Computed values

When Cs2NiF5 in P4/mmm is calculated with HSE06, the enthalpy of formation is -2.53 eV atom⁻¹.